Simulation summary

ωB97M-V/SMD//B3LYP-D4 predicts that the aqueous cleavage of the Ge-S bond of Ge(OH)3-SGeH3 (a cluster model of sulfur-passivated germanium) by HF with H3O⁺ (3 more waters included explicitly, 1 mol dm⁻³ etchant with its components already associated, proceeds associatively) (remark: this method missed its lab check; in ωB97M-V/SMD it lies below a neighboring minimum, so is no barrier from that side) has a relative Gibbs energy of TS1 (Ge-F bond forming and H transfer, 25 °C, separated reactants taken as zero) of 42.6 kJ mol⁻¹ and a ΔG(TS3, Ge–S cleavage) vs. separated reactants at 25 °C of 47.9 kJ mol⁻¹.
PBE0-D3(BJ)/SMD//B3LYP-D4 predicts that the aqueous cleavage of the Si-Cl bond of Si(SiH3)3-Cl (a cluster model of silicon after a halogen's etch) by F⁻ (1 further explicit water, etchant at 1 mol/L, associative path) (remark: this method missed its lab check; no saddle was found, so a constrained structure stands in for it; with so few waters the separated reactants lie too high, so the etchant seems too reactive) has a free energy of the Si–F bond-forming transition state TS1 relative to the isolated reactants at 25 °C of 30.1 kJ mol⁻¹ and a ΔG‡(TS2) with respect to the separated reactants for Si–Cl bond scission at 25 °C of -13.7 kJ mol⁻¹.
PBE0-D3(BJ)/SMD//B3LYP-D4 gives the splitting of the silicon–hydrogen bond of Si(GeH₃)(SiH₃)₂–H (a cluster mimicking SiGe) by solvent water (associative route in pure H₂O, 3 explicit waters in addition to the reactants) (remark: this method missed its lab check; in ωB97M-V/SMD it lies below a neighboring minimum, so is no barrier from that side) a Gibbs activation energy ΔG‡ of TS1 measured from the separate reactants (2 H transfers with formation of the Si-O bond, 25 °C) of 103.7 kJ mol⁻¹.
DLPNO-CCSD(T)/CBS//B3LYP-D4 plus ωB97M-V/SMD solvation predicts that the aqueous oxidation of the Si-Si bond of Si(OH)3-SiH3 (a cluster model of silicon) by H2O2 (3 further explicit waters, etchant at 1 mol/L, multistep oxidation) (remark: this method missed its lab check; in ωB97M-V/SMD it lies below a neighboring minimum, so is no barrier from that side) has a relative Gibbs energy of TS1 (Si-O bond forming and H transfer, 25 °C, separated reactants taken as zero) of 81.3 kJ mol⁻¹ and a ΔG(separated reactants → TS2) at 25 °C (H transfer) of 74.0 kJ mol⁻¹.
ωB97M-V/SMD//B3LYP-D4 predicts that acid-mediated hydrolysis of the silicon–chlorine bond by aqueous H₃O⁺ on a halogen-etched silicon surface modeled as a Si(SiH₃)₃–Cl cluster (associative attack at 1 molar etchant, with 3 more water molecules included explicitly) (remark: this method missed its lab check; in ωB97M-V/SMD it lies below a neighboring minimum, so is no barrier from that side; probably too high, as the hydronium must stay beside the bond) has a free energy of the Si–O bond-forming transition state TS1 relative to the isolated reactants at 25 °C of 57.7 kJ mol⁻¹.
ωB97M-V/SMD//B3LYP-D4 predicts that the aqueous-phase oxidation of Ga(OH)₂(H₂O)-PH₂ (a model cluster for GaP) with H₂O₂ at the Ga-P bond (stepwise oxidation mechanism, 3 additional explicit waters, etchant concentration 1 mol/L) (remark: this method missed its lab check; probably too high, as this functional overestimates saddles with a long O-O bond; includes the metal's uptake of water; the metal may hold too few waters) has a Gibbs energy of the first transition state relative to the separated reactants (P-O forms, O-O breaks and 2 H transfers, 25 °C) of 114.3 kJ/mol.
ωB97M-V/C-PCM//B3LYP-D4 predicts that the aqueous oxidation of the Si-Si bond of Si(SiH3)F2-SiH3 (a cluster model of silicon) by H2O2 with H3O⁺ (1 mol dm⁻³ preassociated etchant, 3 further water molecules treated explicitly, oxidation in more than one elementary step) (remark: this method missed its lab check; in ωB97M-V/SMD it lies below a neighboring minimum, so is no barrier from that side) has a relative Gibbs energy of TS1 (Si-O bond forming and H transfer, 25 °C, separated reactants taken as zero) of 58.2 kJ mol⁻¹.
ωB97M-V/C-PCM//B3LYP-D4 gives the aqueous cleavage of the B-O bond of BF2-OSi(OH)3 (a cluster model of borosilicate glass) by F⁻ (3 further explicit waters, etchant at 1 mol/L, associative path) (remark: this method missed its lab check; no saddle was found, so a constrained structure stands in for it; in ωB97M-V/SMD it lies below a neighboring minimum, so is no barrier from that side) a free energy of the B–O bond-forming transition state TS1 relative to the isolated reactants at 25 °C of 2.4 kJ mol⁻¹.
ωB97M-V/SMD//B3LYP-D4 gives the aqueous cleavage of the Si-O bond of SiF2-O in the ring SiF2O(SiH2O) (a cluster model of strained SiO2) by F⁻ (associative attack at 1 molar etchant, with 3 more water molecules included explicitly) (remark: this method missed its lab check; no saddle was found, so a constrained structure stands in for it; in ωB97M-V/SMD it lies below a neighboring minimum, so is no barrier from that side) a free energy of the Si–F bond-forming transition state TS1 relative to the isolated reactants at 25 °C of 33.8 kJ mol⁻¹.
PBE0-D3(BJ)/SMD//B3LYP-D4 gives the aqueous oxidation of the Ge-Si bond of GeH2(SiH3)-SiH3 (a cluster model of SiGe) by H2O2 (3 further explicit waters, etchant at 1 mol/L, multistep oxidation) (remark: this method missed its lab check; in ωB97M-V/SMD it lies below a neighboring minimum, so is no barrier from that side) a Gibbs activation energy ΔG‡ of TS1 measured from the separate reactants (2 H transfers with formation of the Si-O bond, 25 °C) of 91.6 kJ mol⁻¹.
r2SCAN-D4/SMD//B3LYP-D4 predicts that the aqueous cleavage of the Ge-Si bond of GeH2(SiH3)-SiH3 (a cluster model of SiGe) by NH2O⁻ (3 further explicit waters, etchant at 1 mol/L, direct path with no adduct) (remark: this method missed its lab check; no saddle was found, so a constrained structure stands in for it) has a ΔG‡ of the first step (concerted Ge–O formation and Ge–Si cleavage) measured from the separated reactants at 25 °C of 119.2 kJ mol⁻¹.
LC-ωPBE-D3(BJ)/SMD//B3LYP-D4 predicts that the aqueous oxidation of the Si-Si bond of SiH2(OH)-Si(GeH3)3 (a cluster model of SiGe) by peracetic acid (stepwise oxidation mechanism, 3 additional explicit waters, etchant concentration 1 mol/L) (remark: this method missed its lab check; in ωB97M-V/SMD it lies below a neighboring minimum, so is no barrier from that side) has a Gibbs activation energy ΔG‡ of TS1 measured from the separate reactants (2 H transfers with formation of the Si-O bond, 25 °C) of 60.8 kJ mol⁻¹.
ωB97M-V/C-PCM//B3LYP-D4 predicts that the reaction of the HF₂⁻ anion with SiH₂(OH)–Ge(SiH₃)₃ (model compound for SiGe) that cleaves the Si–Ge linkage in water (associative attack at 1 molar etchant, with 3 more water molecules included explicitly) (remark: this method missed its lab check; no saddle was found, so a constrained structure stands in for it) has a free energy of the Si–F bond-forming transition state TS1 relative to the isolated reactants at 25 °C of 72.4 kJ mol⁻¹.
r2SCAN-D4/SMD//B3LYP-D4 predicts that HCl attack on a Ga(OH)₂(H₂O)-PH₂ cluster representing GaP with Ga–P bond rupture in aqueous medium (3 additional explicit water molecules, 1 M preassociated etchant, incoming ligand binds to the metal first) (remark: this method missed its lab check; the vibrations don't confirm a saddle; includes the metal's uptake of water; the metal may hold too few waters) has a free energy of the Ga–Cl bond-forming transition state TS1 relative to the isolated reactants at 25 °C of -11.9 kJ mol⁻¹.
ωB97M-V/C-PCM//B3LYP-D4 predicts that the aqueous cleavage of the Hf-O bond of Hf(OH)3-OHf(OH)3 (a cluster model of HfO2) by H2PO4⁻ (3 further explicit waters, etchant at 1 mol/L, a path on which the metal first binds the new group) (remark: this method missed its lab check; in ωB97M-V/SMD it lies below a neighboring minimum, so is no barrier from that side; includes the metal's uptake of water; the metal may hold too few waters; forms with a further bridge, which can be much lower, were left out) has a free energy of the Hf–O bond-forming transition state TS1 relative to the isolated reactants at 25 °C of -101.3 kJ mol⁻¹ and a ΔG(separated reactants → TS2) at 25 °C (H transfer) of -120.6 kJ mol⁻¹.
LC-ωPBE-D3(BJ)/SMD//B3LYP-D4 predicts that H₃PO₄ attack on a Si(OSiH₃)F₂-OSiH₃ cluster representing SiO₂ with Si–O bond rupture in aqueous medium (associative attack at 1 molar etchant, with 3 more water molecules included explicitly) (remark: this method missed its lab check; in ωB97M-V/SMD it lies below a neighboring minimum, so is no barrier from that side) has a free energy of the Si–O bond-forming transition state TS1 relative to the isolated reactants at 25 °C of 23.9 kJ mol⁻¹ and a ΔG(TS2, 2 H transfers) vs. separated reactants at 25 °C of 50.1 kJ mol⁻¹.
LC-ωPBE-D3(BJ)/SMD//B3LYP-D4 gives the aqueous cleavage of the Ge-Sn bond of GeF3-SnH3 (a cluster model of GeSn) by HF (3 further explicit waters, etchant at 1 mol/L, associative path) (remark: this method missed its lab check; no saddle was found, so a constrained structure stands in for it; in ωB97M-V/SMD it lies below a neighboring minimum, so is no barrier from that side) a free energy of the Ge–O bond-forming transition state TS1 relative to the isolated reactants at 25 °C of 34.1 kJ mol⁻¹.
LC-ωPBE-D3(BJ)/SMD//B3LYP-D4 predicts that SiH(GeH₃)F–GeH₃ + H2O (aqueous Si–Ge cleavage, SiGe cluster model) (associative route in pure H₂O, 3 explicit waters in addition to the reactants) (remark: this method missed its lab check; in ωB97M-V/SMD it lies below a neighboring minimum, so is no barrier from that side) has a Gibbs activation energy ΔG‡ of TS1 measured from the separate reactants (2 H transfers with formation of the Si-O bond, 25 °C) of 63.2 kJ mol⁻¹ and a G(TS3, H transfer) − G(isolated reactants) at 25 °C of 72.5 kJ mol⁻¹.
r2SCAN-D4/SMD//B3LYP-D4 gives the aqueous cleavage of the Si-N bond of SiF3-N(SiH3)2 (a cluster model of silicon nitride) by HF2⁻ (3 further explicit waters, etchant at 1 mol/L, associative path) (remark: this method missed its lab check; in ωB97M-V/SMD it lies below a neighboring minimum, so is no barrier from that side) a relative Gibbs energy of TS1 (Si-F bond forming and H transfer, 25 °C, separated reactants taken as zero) of 21.4 kJ mol⁻¹.
LC-ωPBE-D3(BJ)/SMD//B3LYP-D4 predicts that the aqueous oxidation of the Si-Ge bond of SiH2(OH)-Ge(SiH3)3 (a cluster model of SiGe) by peracetic acid (3 further explicit waters, etchant at 1 mol/L, multistep oxidation) (remark: this method missed its lab check; in ωB97M-V/SMD it lies below a neighboring minimum, so is no barrier from that side) has a relative Gibbs energy of TS1 (Si-O bond forming and H transfer, 25 °C, separated reactants taken as zero) of 62.4 kJ mol⁻¹.
ωB97M-V/C-PCM//B3LYP-D4 gives the aqueous oxidation of the Si-Si bond of SiH(SiH3)2-SiH3 (a cluster model of silicon) by H2O2 with F⁻ (1 mol dm⁻³ preassociated etchant, 3 further water molecules treated explicitly, oxidation in more than one elementary step) (remark: this method missed its lab check; in ωB97M-V/SMD it lies below a neighboring minimum, so is no barrier from that side) a Gibbs activation energy ΔG‡ of TS1 measured from the separate reactants (2 H transfers with formation of the Si-O bond, 25 °C) of 71.3 kJ mol⁻¹.
ωB97M-V/SMD//B3LYP-D4 predicts that Si(OSiH₃)₃–OSiH₃ + H₃O⁺(aq) (Si–O acid hydrolysis, SiO₂ cluster model) (associative attack at 1 molar etchant, with 3 more water molecules included explicitly) (remark: this method missed its lab check; the vibrations don't confirm a saddle; probably too high, as the hydronium must stay beside the bond) has a free energy of the Si–O bond-forming transition state TS1 relative to the isolated reactants at 25 °C of 98.9 kJ mol⁻¹.
r2SCAN-D4/SMD//B3LYP-D4 predicts that Si-Si oxidation in the Si(SiH₃)F₂-SiH₃ silicon cluster model by H₂SO₅(aq) (1 mol dm⁻³ preassociated etchant, 3 further water molecules treated explicitly, oxidation in more than one elementary step) (remark: this method missed its lab check; in ωB97M-V/SMD it lies below a neighboring minimum, so is no barrier from that side) has a relative Gibbs energy of TS1 (Si-O bond forming and H transfer, 25 °C, separated reactants taken as zero) of 47.7 kJ mol⁻¹.
PBE0-D3(BJ)/SMD//B3LYP-D4 predicts that the aqueous cleavage of the Si-O bond of SiH-O at a corner of the cage Si4O6, whose other corners bear H (a cluster model of hydrogen silsesquioxane) by water (associative route in pure H₂O, 3 explicit waters in addition to the reactants) (remark: this method missed its lab check; no saddle was found, so a constrained structure stands in for it) has a free energy of the Si–O bond-forming transition state TS1 relative to the isolated reactants at 25 °C of 29.9 kJ mol⁻¹.
ωB97M-V/SMD//B3LYP-D4 predicts that the SiF₃-SiH₃ + HO₂⁻ reaction in water (Si–Si bond oxidation, silicon cluster model) (stepwise oxidation mechanism, 3 additional explicit waters, etchant concentration 1 mol/L) (remark: this method missed its lab check; no saddle was found, so a constrained structure stands in for it) has a free energy of the Si–O bond-forming transition state TS1 relative to the isolated reactants at 25 °C of 27.6 kJ mol⁻¹.
ωB97M-V/SMD//B3LYP-D4 predicts that Si-F bond breaking in SiF₃-F (etchant: NH₃, solvent: water) (associative attack at 1 molar etchant, with 3 more water molecules included explicitly) (remark: this method missed its lab check; no saddle was found, so a constrained structure stands in for it; in ωB97M-V/SMD it lies below a neighboring minimum, so is no barrier from that side) has a Gibbs activation energy ΔG‡ of TS1 measured from the separate reactants (2 H transfers with formation of the Si-O bond, 25 °C) of 30.8 kJ mol⁻¹.
r2SCAN-D4/SMD//B3LYP-D4 predicts that the aqueous cleavage of the Si-O bond of SiH(OH)2-OSiH3 (a cluster model of hydrogen silsesquioxane) by water (helped by H3PO4) (associative attack at 1 molar etchant, with 3 more water molecules included explicitly) (remark: this method missed its lab check; in ωB97M-V/SMD it lies below a neighboring minimum, so is no barrier from that side) has a free energy of the Si–O bond-forming transition state TS1 relative to the isolated reactants at 25 °C of 51.8 kJ mol⁻¹, a ΔG(separated reactants → TS2) at 25 °C (H transfer) of 65.0 kJ mol⁻¹ and a Gibbs free energy change from the isolated reactants to the third transition state (coupled Si-O cleavage and H transfer) at 25 °C of 62.6 kJ mol⁻¹.
ωB97M-V/SMD//B3LYP-D4 predicts that the aqueous cleavage of the Si-O bond of Si(OSiH3)2(SiH3)-OSiH3 (a cluster model of silicon's native oxide) by acid hydrolysis with H3O⁺ (associative attack at 1 molar etchant, with 3 more water molecules included explicitly) (remark: this method missed its lab check; in ωB97M-V/SMD it lies below a neighboring minimum, so is no barrier from that side; probably too high, as the hydronium must stay beside the bond) has a relative Gibbs energy of TS1 (Si-O bond forming and H transfer, 25 °C, separated reactants taken as zero) of 91.9 kJ mol⁻¹.
ωB97M-V/C-PCM//B3LYP-D4 predicts that acid-mediated hydrolysis of the silicon–bromine bond by aqueous H₃O⁺ on a halogen-etched silicon surface modeled as a Si(SiH₃)₃–Br cluster (associative attack at 1 molar etchant, with 3 more water molecules included explicitly) (remark: this method missed its lab check; no saddle was found, so a constrained structure stands in for it; probably too high, as the hydronium must stay beside the bond) has a free energy of the Si–O bond-forming transition state TS1 relative to the isolated reactants at 25 °C of 74.5 kJ mol⁻¹ and a ΔG(separated reactants → TS2) for Si–Br bond cleavage with transfer of hydrogen at 25 °C of 95.9 kJ mol⁻¹.
PBE0-D3(BJ)/SMD//B3LYP-D4 predicts that the aqueous cleavage of the Ge-Ge bond of Ge(OH)3-GeH3 (a cluster model of germanium) by F⁻ (3 further explicit waters, etchant at 1 mol/L, associative path) (remark: this method missed its lab check; in ωB97M-V/SMD it lies below a neighboring minimum, so is no barrier from that side) has a free energy of the Ge–F bond-forming transition state TS1 relative to the isolated reactants at 25 °C of 38.9 kJ mol⁻¹.
LC-ωPBE-D3(BJ)/SMD//B3LYP-D4 predicts that the aqueous cleavage of the Si-O bond of SiH3-OSiH3 (a cluster model of hydrogen silsesquioxane) by OH⁻ (3 further explicit waters, etchant at 1 mol/L, associative path) (remark: this method missed its lab check; in ωB97M-V/SMD it lies below a neighboring minimum, so is no barrier from that side) has a relative Gibbs energy of TS1 (Si-O bond forming and H transfer, 25 °C, separated reactants taken as zero) of 33.8 kJ mol⁻¹.
DLPNO-CCSD(T)/CBS//B3LYP-D4 plus ωB97M-V/SMD solvation predicts that the aqueous oxidation of the Si-Sb bond of SiH2(OH)-SbH2 (a cluster model of antimony-doped silicon) by H2O2 (stepwise oxidation mechanism, 3 additional explicit waters, etchant concentration 1 mol/L) (remark: this method missed its lab check; in ωB97M-V/SMD it lies below a neighboring minimum, so is no barrier from that side) has a relative Gibbs energy of TS1 (Si-O bond forming and H transfer, 25 °C, separated reactants taken as zero) of 84.2 kJ mol⁻¹.